DFT results

1. CsIrO4 (No. 15): r²SCAN mass per unit volume 5.11 g/cm3, atomisation energy per atom 4.18 eV/atom
2. VClF2 (No. 136): r2SCAN+U mass per unit volume 3.44 g/cm3